[harmonic transition-state theory on r2SCAN+rVV10//rev-vdW-DF2] Si2H6_ads → SiH3SiH2_ads + H_ads on silicon-terminated Mo3Si(110) (remark: the same calculation in rev-vdW-DF2 missed its lab check on barriers; the barrier may be too low, as DFT didn't follow the whole path): log10 of the reaction probability per collision from the gas (300 °C) = 0.0
[rev-vdW-DF2] β-Si3N4(0001) with NH2 and NH coverages of 6.0 and 6.0 nm⁻², band of the symmetric N-H stretch of weakly hydrogen-bonded NH2 bonded to Si (2 modes per cell) at the reacting site after the step N-MoF5* + N2H4 → N-MoF4(NHNH2)* + HF (earlier: MoF6 binds at N-H and loses F as HF; one surface proton had also moved), computational cell 1.5 nm² in area (remark: such values missed their lab check in r2SCAN+rVV10; the product may have lower forms): harmonic wavenumber (intensity-weighted mean) = 3394 cm-1
[HSE06] zinc-blende GaAs in F-43m, interstitial Ti, in its lowest form at each charge: isotropic principal value of the elastic dipole (positive if it expands the crystal) (charge +1, Fermi level at the valence band top) = 5.6 eV
[r2SCAN] wolfram in #229, freestanding 0.62-nm-diameter nanowire oriented along the [100] direction, 6 atoms per unit cell: density of states at the Fermi level = 1.17 states/(eV atom)
[CCSD(T)//ωB97X-D3(BJ)] gas-phase diatomic PtH dissociating to Pt + H (remark: not checked against measurements; a ground state's spin is unsure): bond dissociation energy at 0 K = 3.48 eV
[DD-RSH-CAM] wurtzite GaN in P63mc, interstitial Cr: distance from the Cr atom to its nearest neighbour, N (charge +3) = 2.01 Å, distance from the Cr atom to its nearest neighbour, N (charge +2) = 2.02 Å, distance from the Cr atom to its nearest neighbour, N (charge +1) = 2.06 Å
[transition-state theory on HSE06-D3(BJ)//r2SCAN+rVV10] native oxide of tungsten, modeled as amorphous WO3 with 4.1 OH per nm², reaction MoCl5 → MoCl4* + Cl* at a full inhibitor layer of (dimethylamino)trimethylsilane (bound by SiMe3(NMe2) + H* → SiC3H9* + C2H7N; 2.7 per nm²), 1.46 nm² surface unit cell, gas-phase pressure of 10 Pa (remark: not checked against measurements; a higher saddle may lie on the way; a surface atom is drawn up, over an unknown barrier; an unconfirmed saddle; one patch of a glass that a learned potential made; the product can fall back, so it assumes a further step that takes 1 s; with estimated vibrations): log10 of the net rate per site in s⁻¹, ignoring competing reactions (250 °C) = -8.8, log10 of the net rate per site in s⁻¹, ignoring competing reactions (400 °C) = -9.8, log10 of the net rate per site in s⁻¹, ignoring competing reactions (550 °C) = -10.5
[r2SCAN+rVV10] clean TiN(100), reaction SiMe3(OMe) → C4H11OSi* + H* (by C-H scission, with the H going to the surface's N; SiMe3(OMe) = methoxytrimethylsilane), 1.16 nm² of surface per supercell: Bader charge of the reacting Ti atom at the transition state = 1.86 e, Bader charge of the reacting N atom at the transition state = -1.74 e, Bader charge of the reacting C atom at the transition state = -1.20 e, Bader charge of the reacting H atom at the transition state = 0.35 e
[PBEsol (partly with r2SCAN force constants) + T-matrix and Boltzmann transport] IGZO in #160, Sn at the Ga position (Sn_Ga), ordered model, q = +1, n_def = 1×10²⁰ cm⁻³, without phonon-carrier scattering (remark: the same calculation in r2SCAN missed its lab check on dopants that give free carriers; the real, disordered material conducts heat much less well): mean phonon-defect scattering rate from the mass change alone (0.5 THz) = 0.0031 ns⁻¹, mean phonon-defect scattering rate from the mass change alone (1 THz) = 0.051 ns⁻¹, mean phonon-defect scattering rate from the mass change alone (1.5 THz) = 0.30 ns⁻¹, mean phonon-defect scattering rate from the mass change alone (2 THz) = 1.0 ns⁻¹, mean phonon-defect scattering rate from the mass change alone (3 THz) = 2.9 ns⁻¹, mean phonon-defect scattering rate from the mass change alone (4 THz) = 25 ns⁻¹
[scalar-relativistic CCSD(T)] isolated neutral O–Xe atom pair, lowest-energy state found, with respect to the isolated atoms (remark: not checked against measurements): interaction energy (1.1 Å apart) = 43.77 eV, interaction energy (1.2 Å apart) = 25.55 eV, interaction energy (1.3 Å apart) = 14.56 eV, interaction energy (1.4 Å apart) = 8.066 eV, interaction energy (1.5 Å apart) = 4.313 eV, interaction energy (1.6 Å apart) = 2.222 eV
[B3LYP-D4/C-PCM with no outer waters] aqueous [Sn(H3SiO4)(H2O)4]⁺, roughly square pyramidal, singlet, ligand bound by 1 O, protonated at O ×3; ligand, in any protonation state: silicate: bond length from Sn to the ligand's O = 2.110 Å, shortest bond length from Sn to water = 2.340 Å, longest bond length from Sn to water = 2.886 Å
[r2SCAN ΔSCF on r2SCAN+rVV10 geometries] bare Ir(111) surface, surface Ir atom (bonded to 9 Ir, and to Cl of the adsorbate; 0.1 Å above the adsorbate-free surface's top heavy atom; one of 2 alike) beside intact adsorbed GaCl3, surface concentration Γ = 0.98 nm⁻² (remark: its lab check passed, but had no case like this; at best metastable, as a reacted form is lower): core-level Ir 4f7/2 binding energy (from the Fermi level, calibrated to one measured line) = 60.60 eV, core-level Ir 4f7/2 binding-energy shift (relative to the substrate's own line) = -0.21 eV, initial-state part of the Ir 4f7/2 shift (relative to the substrate's own line) = -0.27 eV, final-state (screening) part of the Ir 4f7/2 shift (relative to the substrate's own line) = 0.06 eV
[RPBE-D3(0) on r2SCAN+rVV10 geometries] one NH3 molecule on free-standing graphene with a six-atom hole (one ring), dissociated and chemisorbed (remark: one such state, which may not be the lowest): size of the largest atomic moment that opposes the main one (in its PAW sphere) = 0.51 μB, size of the largest atomic moment (in its PAW sphere) = 0.51 μB
[HSE06] an N vacancy near the interface of Si3N4 on the polar faces of Al0.25Ga0.75N, 2.3 Å into the amorphous Si3N4 from interface 2, the N face, (000-1), of Al0.25Ga0.75N against Si3N4, at a site bonded to 3 Si (remark: one site in one model; the defect moves or rebonds away from this site; not converged with the cell's size; this method missed its lab check): effective correlation energy U (charge -2) = -1.45 eV
[PBE0-D3(BJ)/SMD//B3LYP-D4] oxidation of the Ge–H bond in GeH3-H by H2O2 in aqueous solution, oxidation by a one-step mechanism, 1 mol dm⁻³ etchant, 3 explicit water molecules added (remark: this method missed its lab check): Gibbs energy of the reactant complex relative to the separated reactants (25 °C) = 25.7 kJ/mol, Gibbs energy of the transition state relative to the separated reactants (Ge-O forms, H-O forms, Ge-H breaks, O-O breaks and 4 H transfers, 25 °C) = 132.0 kJ/mol, Gibbs energy of the product complex relative to the separated reactants (25 °C) = -341.5 kJ/mol
[HSE06 on r2SCAN geometries] amorphous Ga-Zn-O with Ga:Zn = 5:1, Ga atom (bonded to 4 O; 3.96 Å from the defect) at an O vacancy (charge 0; the missing O was bonded to 2 Ga and 2 Zn; nearest metals Zn at 1.6 Å, Ga at 1.6 Å, Zn at 2.2 Å, Ga at 2.3 Å and Ga at 3.2 Å) (remark: such values missed their lab check; a learned potential made the glass): quadrupole coupling C_Q of ⁷¹Ga = 10.2 MHz
[transition-state theory on rev-vdW-DF2//r2SCAN+rVV10] bare Mo(110), reaction MoO2Cl2 → MoOCl2* + O* at a full inhibitor layer of hexafluoroacetylacetone (enol) (bound by Hhfac → C5HO2F6* + ½ H2; 2.6 per nm²), 1.54 nm² cell, gas at 10 Pa (remark: not checked against measurements; from a constrained structure, not a true saddle; other bonds change too; the inhibitors move aside, over an unknown barrier; the rate leaves out the wait in a deeper state, so may be far too fast; the top may be a constrained point on the way into the layer; with estimated vibrations): log10 of the net rate per site in s⁻¹, ignoring competing reactions (250 °C) = -10.8, log10 of the net rate per site in s⁻¹, ignoring competing reactions (400 °C) = -8.5, log10 of the net rate per site in s⁻¹, ignoring competing reactions (550 °C) = -7.0
[r2SCAN] amorphous In-Ga-O with In:Ga = 1:5, Ga atom (neighbours O at 1.95, 1.96, 1.98 and 1.99 Å; H at 1.72 Å; nearest metal Ga at 3.00 Å; 1.72 Å from the defect) at an O vacancy holding one H (charge +1; as H on metal; the missing O was bonded to 3 Ga; nearest metals Ga at 1.9 Å, Ga at 2.1 Å, Ga at 2.3 Å, In at 3.0 Å and Ga at 3.4 Å) (remark: not checked against measurements; a learned potential made the glass; without the cell's charged background, about 0.2 eV higher per unit of positive charge; with the core hole its sign may differ): initial-state Ga 1s binding-energy shift (relative to its element's mean in the defect-free film) = 0.72 eV, initial-state Ga 1s binding-energy shift (relative to the same atom without the defect) = 0.37 eV
[r2SCAN] diamond-cubic germanium, substitutional Re (Re_Ge), defect charge of -1: distance from Re to Ge (the 4 nearest Ge) = 2.39 Å, stretching force constant between Re and Ge (the 4 nearest Ge) = 11.9 eV/Å²
[harmonic transition-state theory on optB88-vdW//rev-vdW-DF2] reaction SiH3Cl* → SiH3* + Cl* on Si-terminated NiSi2(111) precovered with 3.3 (EtCp) per nm², slab area 1.54 × 10⁻¹⁴ cm² per cell (remark: the same calculation in rev-vdW-DF2 missed its lab check on clean surfaces' barriers; the layer has a lower arrangement that the search missed; the barrier may be too high, as the path starts above the reactants' lowest state; the surface itself rearranges; the search may have missed a lower arrangement of the layer): log10 of the forward rate constant in s⁻¹ (200 °C) = -3.7, log10 of the forward rate constant in s⁻¹ (300 °C) = -1.1, log10 of the forward rate constant in s⁻¹ (400 °C) = 0.8, log10 of the reaction probability per collision from the gas (300 °C, if the layer doesn't block it) = -13.0
[optB88-vdW//r2SCAN+rVV10] bare Ru(0001), reaction AcOH → C2H3O2* + H* (by C-H scission; AcOH = acetic acid), 1.01 nm² cell (remark: not checked against measurements): reaction energy (from the separated reactants to the adsorbed products, with the surface annealed) = -1.20 eV
[transition-state theory on HSE06-D3(BJ)//r2SCAN+rVV10 with a ωB97M-V cluster correction] 4H-SiC(0001), with one H on each top Si atom, reaction Si-H* + Si2Cl6 → Si-Si(SiCl3)Cl2* + HCl (ligand exchange on a hydrogen-ended surface; SiCl3 = trichlorosilyl), simulation box cross-sectional area: 0.98 nm2 (remark: not checked against measurements; on the hexagonally stacked one of this polytype's two terraces): log10 of the rate constant of crossing the barrier in s⁻¹ (from the adsorbed state, 300 °C) = -19.7, log10 of the rate constant of crossing the barrier in s⁻¹ (from the adsorbed state, 400 °C) = -14.8
[RPBE + harmonic transition-state theory on rescaled rev-vdW-DF2 geometries and vibrations] outward migration of atomic nitrogen at the silicon-terminated (10-12) surface of TaSi2, initial state: most stable subsurface site down to 2.15 Å, final state: most stable surface site, 1.0 N atoms nm⁻² (remark: not checked against measurements): log10 of the rate constant in s⁻¹ (200 °C) = 8.5, log10 of the rate constant in s⁻¹ (300 °C) = 9.3, log10 of the rate constant in s⁻¹ (400 °C) = 9.9
[harmonic transition-state theory on optB88-vdW//rev-vdW-DF2] reaction CH3NH2* → CH2NH2* + H* on Si-terminated ZrSi2(021) (axes c < a < b) (remark: the same calculation in rev-vdW-DF2 missed its lab check on barriers): log10 of the forward rate constant in s⁻¹ (200 °C) = 0.4, log10 of the forward rate constant in s⁻¹ (300 °C) = 2.4, log10 of the forward rate constant in s⁻¹ (400 °C) = 3.8, log10 of the backward rate constant in s⁻¹ (300 °C, per site at unit coverages) = -3.3, log10 of the reaction probability per collision from the gas (300 °C) = -5.5